DFT results

Task: estimate the DD-PBE0 on r2SCAN+rVV10 geometries result for (In, Ta) co-doped anatase TiO₂ (2 In_Ti + 2 Ta_Ti in 8 f.u.) (lowest-energy configuration in the search, zero-stress geometry, symmetry P1̄) (remark: not checked against measurements).
Answer: calculated bandgap energy 3.98 eV

Task: estimate the harmonic transition-state theory on RPBE//rev-vdW-DF2 result for the surface reaction Si₂H₆* → SiH₃SiH₂* + H* on the Si-terminated PtSi(011) surface (axes b < a < c) (remark: the reactant is unbound in this method, so this means little).
Answer: log10 of the forward rate coefficient in s⁻¹ at 200 °C 9.5, log10 of the forward rate coefficient in s⁻¹ at 300 °C 9.9 and log10 of the forward rate coefficient in s⁻¹ at 400 °C 10.2

Task: estimate the r2SCAN + Landauer transport result for S substituting for Co at the Σ9 (221)[1-10] symmetric tilt grain boundary in fluorite CoSi2 (solute coverage of 2.36 nm⁻²) (remark: this method missed its lab check on pure metals' clean boundaries; the solute hardly binds there; the solute's site lies off the boundary plane; the solute changed the boundary's structure; may not be converged).
Answer: excess specific resistance relative to the clean boundary 0.9 fΩ m², AR 2.88 fΩ m², 1 − T̄ (T̄ = mean electron transmission probability) 70.1 % and specific Landauer conductance (per unit area) 0.2431 ×10¹⁵ S/m²

Task: estimate the r2SCAN meta-GGA result for one N atom replacing one O atom in amorphous In-Ga-Zn oxide (In:Ga:Zn atomic ratio 5:1:6) (originally four-coordinate O site, 1.97 Å to Zn, 2.05 Å to In, 2.12 Å to In, 2.33 Å to Zn) (remark: a learned potential made the glass; not checked against measurements, and a related check on crystals missed; a single hole may be bound too weakly; one site in one model).
Answer: (+/0) defect level below the bottom of the conduction band 0.47 eV, (0/-) defect level below the bottom of the conduction band 0.41 eV, (+/0) defect level above the top of the valence band 0.64 eV and (0/-) defect level above the top of the valence band 0.70 eV

Task: estimate the r2SCAN meta-GGA result for a Zn atom (bonded to 4 O; 3.77 Å from the defect) at an O vacancy holding two H (charge 0; as two H on metals; the missing O was bonded to 4 In; nearest metals In at 2.3 Å, In at 2.6 Å, In at 2.6 Å, In at 2.8 Å and Zn at 3.0 Å) in a-InZnO (In:Zn = 1:2) (remark: such values missed their lab check; a learned potential made the glass).
Answer: C_Q(⁶⁷Zn) -12.4 MHz and EFG tensor asymmetry 0.37

Task: estimate the RPBE//rev-vdW-DF2 result for the reaction of adsorbed Al(CH₃)₃Br with adsorbed MoO₂Br to form adsorbed Al(CH₃)₂Br and MoO₂(CH₃)Br on Mo(110) (remark: an adsorbate has partly split; a pose with a barely broken bond is lower; the path may rise further; only an estimate, as no saddle converged; a reactant or product has no intact minimum; further bonds break past the saddle).
Answer: activation barrier with respect to the separately adsorbed reactants 0.92 eV

Task: estimate the scalar-relativistic LDA result for an isolated pair of neutral He and Os atoms (lowest electronic state found, spin-unrestricted) (remark: unlike r2SCAN's).
Answer: twice the total spin projection (2S_z) at 0.8 Å 2, twice the total spin projection (2S_z) at 0.9 Å 2, twice the total spin projection (2S_z) at 1 Å 2, twice the total spin projection (2S_z) at 1.1 Å 2 and twice the total spin projection (2S_z) at 1.2 Å 2

Q: What does PBEsol on rescaled r2SCAN geometries give for fluorine trapped by the silicon vacancy in Ni2 Si1 [#62] (fluorine absorbed from gaseous F₂ at a site bordered by 10 Ni, counting the cost of creating the vacancy by moving one Si to its elemental phase) (remark: not checked against measurements)?
A: The solution energy E_sol excluding zero-point energy is 1.50 eV and the E_sol incl. r2SCAN ZPE is 1.49 eV.

Task: estimate the GGA-PBEsol result for the band of the twist of SiH2 bonded to Cl and Ge (one mode per cell) at the reacting site after the step SiH2Cl2(g) → SiH2Cl* + Cl* (at two bonded surface atoms (bare Ge and bare Ge)) on otherwise H-covered Si(110) (1.3 nm² cell) (remark: not checked against measurements; the product may have lower forms).
Answer: surface-normal component of the infrared intensity per cell 0.3 km/mol

Task: estimate the one-shot HSE06 on r2SCAN+rVV10 orbitals and geometries result for an antipolar o-Hf₀.₅Zr₀.₅O₂ (211) film (Pbca, freestanding, 4 cation layers thick) (clean slab, Hf and Zr on alternating planes, indexed to a 10.0 × 5.2 × 5.1 Å bulk cell) (remark: this method missed its lab check; the k-mesh can miss a band edge).
Answer: depth of the bulk valence band maximum below the higher of the two surface vacuum levels 8.26 eV and ionisation energy from the bulk band edge (face with the lower vacuum level) 8.23 eV

Q: What does scalar-relativistic MP2 give for the S + Ni system (two neutral atoms in free space) (head-on impact, CM-frame energies, lowest electronic state obtained) (remark: not checked against measurements; less sure, as one determinant describes the pair poorly)?
A: The r_min(E = 300 eV) is 0.684 angstrom.

Q: What does r2SCAN+rVV10 give for a regular Zn-O bond near the interface of amorphous HfO2 on amorphous InGaZnO4 (0.4 Å into the amorphous HfO2 from interface 1, total charge 0, reaction: Zn-O + H2 → Zn-H + H-O) (remark: one path at one site in one model; the reactants have a lower arrangement; the products have a lower arrangement; not checked against measurements)?
A: The energy of the final state relative to the initial state is 0.39 eV.

Task: estimate the HSE06 hybrid DFT result for a beryllium monovacancy in wurtzite BeO (most stable geometry for each charge state) (remark: not checked against measurements).
Answer: ε(0/-1) − E_VBM at ΔV/V = -1.5% (hydrostatic) 1.815 eV, ε(0/-1) − E_VBM at ΔV/V = +1.5% (hydrostatic) 1.784 eV, ε(0/-1) − E_VBM at -2% biaxial (001) strain 1.907 eV, ε(0/-1) − E_VBM at +2% biaxial (001) strain 1.604 eV, CTL (0/-1) from the valence band edge at -1% strain, [100] uniaxial loading, most favourable orientation 1.840 eV and CTL (0/-1) from the valence band edge at +1% strain, [100] uniaxial loading, most favourable orientation 1.785 eV

Task: estimate the ωB97M-V//ωB97X-D3(BJ) result for the gas-phase dissociation BCl2(OtBu)⁺ → BCl2⁺ + OtBu (remark: not checked against measurements).
Answer: dissociation energy at 0 K 2.98 eV

Q: What does r2SCAN+rVV10 give for (benzene)(1,3-cyclohexadiene)ruthenium adsorbed on a full inhibitor layer of acetylacetone (enol) (bound by Hacac → C5H7O2* + ½ H2; 2.5 per nm²) on bare Ru(0001) (1.57 nm² cell)?
A: The minimum H(molecule)–O(inhibitor) distance is 2.27 angstrom, the precursor Ru height above the top non-hydrogen atom of the undisturbed layer is 0.0 angstrom and the total Bader charge of the adsorbed molecule is 0.00 e.

Q: What does r2SCAN meta-GGA give for a Ga atom (neighbours O at 1.81, 1.84, 1.85 and 1.91 Å; H at 2.04 Å; nearest metal Zn at 3.04 Å; 2.04 Å from the defect) at interstitial H (charge 0; as H on metal; nearest metals Ga at 2.0 Å, Ga at 2.1 Å, Ga at 2.3 Å, Ga at 2.5 Å and Ga at 3.0 Å) in a-GaZnO (Ga:Zn = 5:1) (remark: a learned potential made the glass; this form is never the stable one in HSE06)?
A: The integrated s spin density within the atom's PAW sphere is -0.007 electrons, the p-orbital spin population in the atom's PAW sphere is -0.006 electrons and the d spin density integrated over the atom's PAW sphere is 0.010 electrons.

Task: estimate the LAK on r2SCAN geometries result for an O atom (bonded to 1 In and 3 Zn; 3.20 Å from the defect) at interstitial H (charge -1; as a hydroxyl; nearest metals Zn at 2.3 Å, Zn at 2.3 Å, Zn at 2.6 Å, Zn at 2.7 Å and Zn at 2.9 Å) in a-InZnO (In:Zn = 1:5) (remark: such values missed their lab check; a learned potential made the glass; it may ionize in a larger cell; metals trap two of the electrons, and in HSE06 such forms are almost never as stable as charge +1).
Answer: C_Q (e²qQ/h) of ¹⁷O -2.72 MHz

Task: estimate the r2SCAN meta-GGA result for wurtzite AlN with Zn on 16.7% of the cation sites and Si on 16.7% of the cation sites ((0001) film at -2% biaxial strain, one quasi-random Al32Zn8Si8N48 cell, single domain) (remark: the same calculation in r2SCAN+rVV10 missed its lab check).
Answer: piezoelectric charge constant d33,f of a clamped film, perpendicular to the film plane 1.91 pm/V

Q: What does r2SCAN meta-GGA give for P on Si's site next to interstitial H in beta-Si3N4 [P63/m] (net spin 0 μB at charge +2 and 1 μB at charge +1, in a metastable form at charge +1) (remark: one charge is never the lowest (negative U); the pair isn't bound at some charges; from an extrapolated curve; such values missed their lab check)?
A: The E_rel (q = +1, from the q = +2 geometry) is 1.07 eV and the S (q = +1, from the q = +2 geometry) is 19.

Q: What does transition-state theory with Eckart tunneling on ωB97M-V//ωB97X-D3(BJ) give for the gas-phase ligand exchange Ru(C2H5)Cp(CO)2 + AlCl3 → RuCpCl(CO)2 + Al(C2H5)Cl2 (remark: not checked against measurements)?
A: The base-10 logarithm of the limiting high-pressure rate constant k_∞ in cm³ molecule⁻¹ s⁻¹ at 100 °C is -19.3, the base-10 logarithm of the limiting high-pressure rate constant k_∞ in cm³ molecule⁻¹ s⁻¹ at 200 °C is -18.5, the base-10 logarithm of the limiting high-pressure rate constant k_∞ in cm³ molecule⁻¹ s⁻¹ at 300 °C is -18.0 and the base-10 logarithm of the limiting high-pressure rate constant k_∞ in cm³ molecule⁻¹ s⁻¹ at 400 °C is -17.6.

Q: What does r2SCAN+rVV10//rev-vdW-DF2 give for the fragmentation of adsorbed Nb(CH₃O)₅ into Nb(CH₃O)₄ and CH₃O adspecies on Si-terminated NbSi₂(101̄2) (remark: this method puts whole depositions too far uphill)?
A: The reaction energy relative to isolated adsorbed species, without coadsorbate interactions is -0.53 eV.

Task: estimate the HSE06 on r2SCAN+rVV10 geometries result for polar orthorhombic (Pca21) Hf0.5Zr0.5O2 with Sr on 3.12% of the cation sites and compensating vacancies on 1.56% of the O sites (stress-free, one quasi-random Zr16Hf15SrO63 cell) (remark: not checked against measurements).
Answer: calculated bandgap energy (counting any defect levels) 5.16 eV

Q: What does binary-encounter-Bethe (BEB) theory on Hartree-Fock orbitals with an ωB97M-V threshold give for gaseous SiH2(AsH3) (name: (arsine)dihydridosilicon) (remark: not checked against measurements)?
A: The total electron impact ionisation cross-section at 70 eV is 9.85 Å², the total electron impact ionisation cross-section at 100 eV is 8.96 Å², the total electron impact ionisation cross-section at 200 eV is 6.46 Å², the total electron impact ionisation cross-section at 500 eV is 3.52 Å² and the total electron impact ionisation cross-section at 1000 eV is 2.07 Å².

Task: estimate the r2SCAN+rVV10//rev-vdW-DF2 result for the reaction POF3* → PF3* + O* on Rh(111) (remark: the same calculation in rev-vdW-DF2 missed its lab check; the slab's lower magnetic state isn't used).
Answer: forward activation barrier from the adsorbed reactant 0.17 eV and transition-state energy relative to the gas-phase reactant -0.53 eV

Q: What does r2SCAN-D4//ωB97X-D3(BJ) give for the gas-phase dissociative electron attachment e⁻ + ZnMe → Zn + CH3⁻ (remark: not checked against measurements)?
A: The E_th (thermochemical, 0 K) is 0.83 eV.

Task: estimate the PBEsol on r2SCAN+rVV10 geometries result for a vacuum-separated ZrO₂ (100) slab containing 2 cation planes and constructed from the non-centrosymmetric orthorhombic structure (space group Pca2_1) (c as the polar axis, lateral cell dimensions optimized, areas of the unrelaxed slab, no adsorbates) (remark: not checked against measurements).
Answer: total energy of the corresponding bulk phase relative to the bulk m-phase (P21/c) 52.3 meV per cation

Task: estimate the HSE06 on r2SCAN geometries result for an O atom (bonded to 3 In and 1 Zn; 2.37 Å from the defect) at interstitial H (charge -1; as H on metal; nearest metals Zn at 1.8 Å, In at 1.8 Å, In at 2.6 Å, In at 3.2 Å and Ga at 3.3 Å) in InGaZnO₄ in the amorphous phase (remark: such values missed their lab check; a learned potential made the glass; usually not the lowest form at this charge; includes a lasting rearrangement of the glass).
Answer: C_Q (e²qQ/h) of ¹⁷O -3.37 MHz

Task: estimate the DD-PBE0 result for nitrogen substituting for oxygen in amorphous indium zinc oxide with In:Zn = 1:1 (O site initially coordinated by four In (2.10, 2.14, 2.17, 2.18 Å), Fermi level at the CBM, chemical potentials from ½N₂ and ½O₂) (remark: a learned potential made the glass; not checked against measurements, and a related check on crystals missed; one site in one model).
Answer: formation energy in charge state +1 5.29 eV and formation energy in charge state -1 3.78 eV

Task: estimate the PBE0-D3(BJ) result for the gas-phase reaction Si(NEtMe)4 → SiH(NEtMe)3 + MeN=CHMe (remark: not checked against measurements).
Answer: ΔH‡_298K for a single step 309.4 kJ mol⁻¹ and entropy of activation at 298 K and 1 bar (one step) -9 J/(mol K)

Task: estimate the PBEsol on rescaled r2SCAN geometries result for a free-standing (0001) nanofilm (thickness 0.22 nm) of Os [#194] (1 atom thick, at 300 K, current in the [112̄0] direction) (remark: not checked against measurements; the relaxation wasn't fully converged; functionals differ widely on its moments).
Answer: G_ball/W (ΔE_F = -0.2 eV) 10.8 G₀/nm, G_ball/W (ΔE_F = -0.1 eV) 10.9 G₀/nm, G_ball/W (ΔE_F = +0.1 eV) 11.3 G₀/nm and G_ball/W (ΔE_F = +0.2 eV) 11.3 G₀/nm

Q: What does transition-state theory on optB88-vdW//r2SCAN+rVV10 (no better than guessing on published processes) give for the initial uptake of tricarbonyl(trimethylenemethane)ruthenium after the inhibitor acetylacetone (enol) (100 Pa; a full layer wherever it stays) on clean TiN(100) vs. a-SiO₂ with 4.1 OH/nm² (precursor supplied at 10 Pa) (remark: r2SCAN+rVV10 missed its lab check on sticking probabilities; first steps on ideal surfaces, not a film's selectivity; one patch of a glass that a learned potential made; the limits are for a further step that takes 1 s or no time; the reference surface relaxed to a lower form; the slab has a lower form; this approach missed its lab check on selectivity; uptake on TiN(100) may be too low)?
A: The lower limit of log10(uptake rate on TiN(100) / uptake rate on SiO₂) at 250 °C is -28.9, the lower limit of log10(uptake rate on TiN(100) / uptake rate on SiO₂) at 350 °C is -24.4, the log10 of the TiN(100)/SiO₂ uptake rate ratio, upper limit, at 250 °C is -26.7 and the log10 of the TiN(100)/SiO₂ uptake rate ratio, upper limit, at 350 °C is -20.4.

Task: estimate the B2GP-PLYP-D3(BJ)//ωB97X-D3(BJ) result for the electron-attachment-induced cleavage of vapor-phase BaI₂ into neutral BaI and the atomic iodine anion (remark: not checked against measurements).
Answer: E_th (thermochemical, 0 K) 0.73 eV